Simulation summary

According to ωB97M-V//ωB97X-D3(BJ), the gas-phase dissociation SiCl2(OiPr)⁻ → SiCl2 + OiPr⁻ (remark: not checked against measurements) has a dissociation energy D_0 of 3.92 eV.
According to r²SCAN+rVV10, (Mg, Zr) co-doped layered hexagonal AlN with 4.17% Mg and 4.17% Zr on the cation sites, layers held flat (0 GPa, Al₄₄Mg₂Zr₂N₄₈ quasirandom supercell, single configuration) has a mean net Bader charge of Al of 2.52 e, a mean net Bader charge of Mg of 1.71 e, a mean net Bader charge of Zr of 2.32 e and a mean net Bader charge of N of -2.48 e.
At the HSE06 on r²SCAN geometries level, an In atom (bonded to 6 O; 3.45 Å from the defect) at interstitial H (charge +1; as a hydroxyl; nearest metals In at 2.6 Å, In at 2.6 Å, In at 2.9 Å, In at 3.2 Å and Ga at 3.4 Å) in a-In-Ga-O (cation ratio In:Ga = 2:1) (remark: such values missed their lab check, which had only other elements; a learned potential made the glass) shows a QCC C_Q for In-115 of 176 MHz.
According to HSE06-D3(BJ)//r²SCAN+rVV10, the reaction Sn* + 4 F* + 4 Al(CH3)3(g) → Sn vacancy + Sn(CH3)4(g) + 4 AlF(CH3)2(g) at a top Sn atom (originally bonded to 6 F) on (001) facet of SnF₄ (1.65 nm² surface cell) (remark: r2SCAN+rVV10 missed its lab check on which materials etch) has an energy of the overall reaction per atom removed of -1.40 eV.
According to DFT-PBEsol, La- and P-codoped o-Hf₀.₅Zr₀.₅O₂ (Pca2₁), La at 6.25% and P at 6.25% of the cation sublattice (0 GPa, Hf₁₄Zr₁₄La₂P₂O₆₄ quasirandom supercell, single configuration) (remark: not checked against measurements; the polar phase is strongly distorted; a more distorted form of the stress-free polar phase is lower) has an a-axis lattice constant of 5.302 Å, a lattice constant b of 5.071 Å and a unit-cell edge c of 5.108 Å.
According to scalar-relativistic Hartree-Fock, an isolated neutral S–Cs atom pair (lowest-energy electronic solution found, vs. two non-interacting atoms) (remark: not checked against measurements) has a pair potential V(r) at r = 1.2 Å of 84.45 eV, a pair potential V(r) at r = 1.3 Å of 57.59 eV, a pair potential V(r) at r = 1.4 Å of 39.13 eV, a pair potential V(r) at r = 1.5 Å of 26.68 eV, a pair potential V(r) at r = 1.6 Å of 18.37 eV and a pair potential V(r) at r = 1.8 Å of 8.662 eV.
At the DFT-HSE06 level, a Ni interstitial defect (Niᵢ) in FeSi-type RuSi [P2₁3] (remark: a lower state may be missing; a charge may not be stable; a further charge may be stable; this method missed its lab check) shows a lower end of the stable charge-state range of -2 e.
According to transition-state theory on HSE06-D3(BJ)//r²SCAN+rVV10, tricarbonyl(cycloheptatriene)molybdenum adsorbed on a full inhibitor layer of bis(dimethylamino)dimethylsilane (bound by SiMe2(NMe2)2 + H* → SiC4H12N* + C2H7N; 1.8 per nm²), less one molecule per cell, on amorphous Al₂O₃ with 7.2 OH/nm² (cell footprint 1.11 nm², gas pressure set to 10 Pa) (remark: not checked against measurements; one patch of a glass that a learned potential made; the slab has a lower form; with estimated vibrations) has a log10 θ_mol,eq (fractional, non-reactive) at 250 °C of -4.7.